Calculated properties

HSE06 gives a Ru_{i} center in AlAs4In3 [#215] (ordered phase of the alloy) (remark: a lower state may be missing; a charge may not be stable; this method missed its lab check) a highest stable charge of 2 e. r²SCAN+rVV10 with HSE06 band edges predicts that a Na_{B} center in h-boron nitride has a highest stable charge of 0.00 e and a lowest stable charge of -2 e. r²SCAN with HSE06 band edges predicts that a Cu_{i} center in B4C (boron carbide) [#8] (remark: a lower state may be missing; a further charge may be stable) has a highest stable charge of 1 e and a lowest stable charge of -1 e. r²SCAN with HSE06 band edges gives a Pt_{Ta} center in B-tantalum pentoxide (remark: the carriers may be the host's own; a charge may not be stable; a further charge may be stable) a highest stable charge of 3 e. HSE06 gives interstitial F in zinc-blende AlP [F-43m] (remark: a lower state may be missing; this method missed its lab check) a highest stable charge of 1 e and a lowest stable charge of -1 e. DD-RSH-CAM predicts that Cr on Ge's site in α-GeTe [R3m] (remark: a charge may not be stable; this method missed its lab check) has a highest stable charge of 0.00 e and a lowest stable charge of -1 e. DD-RSH-CAM gives a P_{In} center in cubic indium oxide (24d site, 6-fold O coordination, mean distance 2.19 Å) (remark: a further charge may be stable) a highest stable charge of 2 e and a lowest stable charge of 0.00 e. DD-RSH-CAM predicts that a P_{C} center in 3C-silicon carbide (remark: a further charge may be stable; this method missed its lab check) has a highest stable charge of 1 e and a lowest stable charge of 0.00 e. DD-RSH-CAM gives a Bi_{Ge} center in GeSi3 [#115] (ordered phase of the alloy) (remark: a further charge may be stable; this method missed its lab check) a highest stable charge of 1 e and a lowest stable charge of 0.00 e. r²SCAN with HSE06 band edges gives a Co_{Zn} center in ZnO (zinc oxide) (remark: a further charge may be stable; this method missed its lab check) a highest stable charge of 1 e and a lowest stable charge of 0.00 e. HSE06 gives Si on Zn's site in zinc-blende ZnSe [F-43m] (remark: a further charge may be stable) a highest stable charge of 2 e and a lowest stable charge of 0.00 e. DD-RSH-CAM predicts that a Si_{O} center in rutile germanium dioxide [#136] (remark: a further charge may be stable) has a highest stable charge of 4 e and a lowest stable charge of 0.00 e. DD-RSH-CAM predicts that Si on As's site in monoclinic As2Se3 [P21/c] (on the 4e site with 3 Se neighbours at a mean 2.42 Å) (remark: a further charge may be stable; this method missed its lab check) has a highest stable charge of 1 e and a lowest stable charge of -1 e. r²SCAN+rVV10 with HSE06 band edges predicts that a W_{i} center in InP (indium phosphide) (remark: a lower state may be missing; a charge may not be stable; a further charge may be stable) has a highest stable charge of 4 e. r²SCAN with HSE06 band edges predicts that a Ti_{Sn} center in rutile tin dioxide (remark: this method missed its lab check) has a highest stable charge of 1 e and a lowest stable charge of 0.00 e. HSE06 gives an adatom of Y on free-standing monolayer 2H-MoTe2 (remark: a further charge may be stable; a charge is only barely stable) a highest stable charge of 2 e and a lowest stable charge of -1 e. r²SCAN with HSE06 band edges predicts that a Cu_{i} center in fluorite ceria (remark: a lower state may be missing; a further charge may be stable) has a highest stable charge of 3 e and a lowest stable charge of 0.00 e. r²SCAN with HSE06 band edges predicts that a C_{i} center in HfZrO4 (HZO) [#2] (ordered phase of the alloy) (remark: a further charge may be stable; a lower state may be missing) has a highest stable charge of 4 e and a lowest stable charge of 0.00 e. HSE06 predicts that a Ba_{Ti} center in rutile titanium dioxide [#136] (remark: a further charge may be stable) has a highest stable charge of 0.00 e and a lowest stable charge of -2 e. DD-RSH-CAM predicts that a Ni_{Zr} center in ZrO2 (zirconia) [#137] (remark: a further charge may be stable; this method missed its lab check) has a highest stable charge of 6 e and a lowest stable charge of -4 e. HSE06 gives freestanding 2H-WSe2 monolayer with neighboring W and Se vacancies (remark: a charge is only barely stable) a highest stable charge of 1 e and a lowest stable charge of -2 e. DD-RSH-CAM predicts that a Li_{i} center in 2H-tungsten disulfide (remark: a lower state may be missing; this method missed its lab check) has a highest stable charge of 1 e and a lowest stable charge of 0.00 e. HSE06 gives a Cr_{i} center in rhombohedral bismuth telluride [#166] (remark: a lower state may be missing; a further charge may be stable; this method missed its lab check) a highest stable charge of 2 e and a lowest stable charge of 0.00 e. dielectric-dependent range-separated hybrid r²SCAN gives an adatom of H on free-standing monolayer MoS2 (2H) under 2% biaxial compression a highest stable charge of 1 e and a lowest stable charge of -1 e.